Calculated properties

- Al2Se5 (Cc, #9): Hartree-Fock calculated VBM–CBM gap 8.62 eV
- AgAlO2 (P63/mmc, #194), S at the O position, x_S = 6.25%: r2SCAN calculated largest eigenvalue gap in the neighborhood of the Fermi level 1.869 eV, calculated energy gap between occupied and unoccupied states 1.869 eV [lab value: undoped AgAlO2 (β, cristobalite type): band gap 2.95 eV]
- PbZnS2 (P3m1), P substituting for S (site 4 of 4), 1 in 16: rVV10 substitution energy 1.27 eV
- Ca3Y3AgS8 (R-3m, #166), neutral S vacancy defect (5-fold site), relative to the pure elements, supercell of 30 atoms: SCAN+rVV10 (remark: doubtful: it includes the strain energy of another functional's geometry) defect formation enthalpy ΔH_f 3.64 eV
- La2Pt4AlGe3 (P-4m2, #115): vdW-DF3-opt1 density of states N(E) averaged over approximately E_F ± 0.4 eV 0.557 states/eV per atom
- GaCl (C2/m, #12), ultrathin sheet, 1-layer: r2SCAN+D4 energy of cleavage 0.17 J m-2
- Pd2Bi (Cmc21, #36): PBEsol atomic volume 18.5 Å³/atom
- InAu3Sn3 (R-3, #148), (0001) slab, 11.9 Å slab: HSE06 density of states N(E) averaged over approximately E_F ± 0.2 eV 0.311 states/eV per atom
- SrPdF6 (R-3m, #166), (11-20) slab, 3.6 Å slab: TASK electron affinity χ 5.81 eV
- BeTlSbCl6 (P3): LDA calculated E_g^dir 3.549 eV
- CuNi5Ag6Al4 (Fmm2, #42): PBEsol longitudinal wave speed c_L in a polycrystal 4.963 km/s, aggregate shear-wave velocity V_S 2.284 km/s, Debye temperature from elastic wave velocities 320.5 K
- ordered Mg0.25Hg0.75Te (R3m, #160), (11-20) slab, 11.5 Å slab: r2SCAN electron affinity χ 4.28 eV
- Mg7TiH16 (Fm-3m, #225), neutral Mg interstitial, simulation box of 24 atoms: TPSS (remark: doubtful) spin polarization near the Fermi level -13.22 %
- WMoRhAl5 (P4/mmm), Cd substituting for Al (next to 6 Al, 2 Mo, 2 Rh and 2 W), 1 in 20: MACE-MPA-0 (machine-learned potential) substitution energy 0.49 eV
- BaIn2Sb (P4mm), Ge substituting for In, 1 in 16: r2SCAN density of states N(E) averaged over approximately E_F ± 0.4 eV 0.304 states/eV per atom
- Na2ZnO2 (P21/c, #14), K at the Na position (site 1 of 2), 1 out of 16: DD-RSH-CAM calculated largest eigenvalue gap in the neighborhood of the Fermi level 5.006 eV, calculated energy gap between occupied and unoccupied states 5.006 eV
- Hf4ZrS6Se4 (P3m1, #156), As at the Se position (site 2 of 4), 1 out of 12: r2SCAN+D3(BJ) length of lattice vector a 3.682 angstrom, lattice constant c 29.83 angstrom, ⟨d⟩ from the doped site to its 3 NNs 2.678 angstrom, volume change per atom -0.867 %
- Sc3C (R-3m, #166): MACE-MPA-0 (machine-learned potential) (remark: without LO-TO splitting) highest-frequency Γ mode without LO–TO splitting 408 cm⁻¹
- LaRu2Si2N (I4/mmm, #139), Ge at the Si position, x_Ge = 10%: HSE06 density of states N(E) averaged over approximately E_F ± 0.4 eV 0.180 states/eV per atom
- Mg2YPd5 (I4/mmm, #139), In at the Mg position, 1 out of 8: rMS-RPBEl density of states N(E) averaged over approximately E_F ± 0.4 eV 0.334 states/eV per atom
- CuGe2As3 (Imm2, #44), (010) slab, 11.8 Å slab: r2SCAN average nearest-neighbour interatomic distance 2.419 angstrom, separation of the film's two opposite outermost atomic planes 10.52 angstrom, shortest interatomic distance d_min 2.406 angstrom
- Ga2Al3As3Sb2 (Imm2, #44), (100) slab, 6.2 Å slab: r2SCAN ionization potential 4.99 eV
- Ti4AlSiC2 (P-6m2, #187): PBEsol (remark: without LO-TO splitting) highest-frequency Γ mode without LO–TO splitting 657 cm⁻¹
- MnPd4Cu4 (I4/mmm, #139): HISS net magnetization 0.52 μB/atom